* CuAu-type NiPt, Ti atom occupying a Pt lattice site, 1 out of 16: DFT-PBEsol energy of substitution -2.19 eV
* titanium tantalum nitride (Ti₃TaN) (space group Pm3̄m), neutral missing Ta atom, supercell of 40 atoms: DFT-r2SCAN average outward breathing displacement of the defect's nearest neighbours 0.048 Å, maximum atomic displacement in the host lattice 0.050 Å
* Mo₈Cr₄S₈AsSe₁₅ (space group P3m1): rVV10 (remark: doubtful) theoretical electronic gap between occupied and empty levels 0.000 eV
* intermetallic RuRh₂(112̄0) (space group P3̄m1), 4.0-Å-thick slab: BLYP (remark: doubtful: it includes the strain energy of another functional's geometry) surface energy 1.87 J/m2
* Mg4RhCu (space group I422): DFT-PBEsol compression modulus 67 GPa
* hafnium vanadium selenide (HfVSe₄) (space group P2₁/m): r²SCAN+D3(BJ) magnetization M 0.19 μB per atom
* hafnium titanium antimonide (HfTi₂Sb) (space group P2₁/m): vdW-DF near-Fermi-level density of states (DOS, window half-width ≈ 0.4 eV) 0.811 states/eV per atom
* scandium nickel arsenide (Sc₂NiAs), (010) surface slab, thickness: approx. 9 Å, indexing: ordered cell, substitution: Au for outermost Ni: DFT-PBEsol average nearest-neighbor distance 2.604 Å, separation of the outermost nuclei along the surface normal 7.553 Å, substituent–host NN distance in the slab 2.665 Å
* ZrNi4In (space group F-43m), Sn substituting for In, 25% Sn: AM05 near-Fermi-level density of states (DOS, window half-width ≈ 0.4 eV) 0.865 states/eV per atom
* intermetallic HfIrCuAl(110) (space group F4̄3m), 11.0-Å-thick slab: DFT (LDA) (remark: doubtful: it includes the strain energy of another functional's geometry) surface energy 1.98 J/m2
* hafnium silicide (Hf₂Si), (100) surface slab, roughly 10 angstroms thick: DFT-PBEsol work function Φ 3.09 eV
* clinopyroxene CaFeGe₂O₆: DFT-HSE06 magnetization M 0.40 μB per atom
* niobium vanadium carbide (NbV₂C₂) (space group R3̄m), (112̄0)-oriented surface, 6.0-Å-thick slab: DFT (LDA) (remark: doubtful: it includes the strain energy of another functional's geometry) surface energy 3.74 J/m2
* intermetallic AuSn, (110) surface slab, thickness ≈ 15 Å, Ag substituted for the outermost Au: DFT-r2SCAN near-Fermi-level density of states (DOS, window half-width ≈ 0.2 eV) 0.428 states/eV per atom
* intermetallic TiTaW₂ (space group F4̄3m): HSE12s+SOC theoretical electronic band gap 0.00 eV
* Zr₆N₆Te₂S (space group P3̄1m): DFT-PBEsol theoretical electronic band gap 0.00 eV
* SnGeSi5C3 (space group Cm): rMS-RPBEl (remark: doubtful: it includes the strain energy of another functional's geometry) formation energy referenced to the Cm phases of SnGeSi₈ and SnGeC₈ -118.9 meV atom⁻¹
* intermetallic LiSrBi (space group Pnma), neutral Bi self-interstitial, pure-element reservoirs, 24-atom supercell: TPSS (remark: doubtful: it includes the strain energy of another functional's geometry) formation enthalpy 2.46 eV
* ordered Mg₀.₂Zn₀.₈O (space group Immm): DFT-PBEsol lowest zone-center optical phonon frequency (negative if imaginary) 116.7 cm⁻¹
* α-BaCu₂S₂(001), 20.4-Å-thick slab: DFT-HSE06 ionization energy 3.40 eV
* Ru₃Co₃Ge₂Si₄ (space group Amm2): DFT-r2SCAN lattice constant a 5.805 Å, cell parameter along the b axis 4.095 Å, c-axis lattice parameter 12.19 Å
* intermetallic HfTiNbPd(110) (space group P4mm), 9.2-Å-thick slab: r²SCAN+D3(BJ)-ATM theoretical electronic band gap 0.00 eV
* NiAgCu3 (space group R3m): DFT-PBEsol (remark: without LO-TO splitting) top zone-centre optical mode 268 cm⁻¹
* BaCO₃ (space group Ama2), K atom occupying a Ba lattice site, 12.5% K substitution: DFT-PBEsol total spin moment per cell 1 Bohr magnetons, largest local spin magnetic moment μ_spin 0.052 Bohr magnetons
* Sn₈Bi₂As₃P (space group Pm): DFT-HSE06 (remark: doubtful: it includes the strain energy of another functional's geometry) formation energy referenced to the R3̄m phases of Sn₄BiP₂ and Sn₄BiAs₂ 0.227 meV atom⁻¹
* SnGe₃Pb₅C (space group R3m): DFT-HSE06 (remark: doubtful: it includes the strain energy of another functional's geometry) formation energy from the elements 0.55 eV/atom
* Rb3LuF6 (space group C2/m), Cl substituting for F (3-fold site), 1 in 18: DFT-HSE06 energy of substitution 1.89 eV
* hafnium ruthenium iron carbide (HfRu₂FeC) (space group P4/mmm), neutral missing Fe atom, supercell of 30 atoms: DFT-r2SCAN spin polarization near the Fermi level -19.66 %, largest local spin magnetic moment μ_spin 2.147 Bohr magnetons
* Zr₆PS₉Te₂, two-dimensional crystal, dopants far apart: DFT-HSE06 ionization energy 6.23 eV
* AgP3O8 (space group C2/m), (110) surface, 12.3 Å film: DFT-PBEsol ionization energy 6.34 eV
* yttrium aluminum oxide (YAlO₃) (space group Pnma): WC theoretical maximum gap around the Fermi energy 5.569 eV, theoretical electronic gap between occupied and empty levels 5.569 eV
* SnGeSeTe (space group Pm): r²SCAN+rVV10 (remark: doubtful) electron effective mass m* 0.22 m0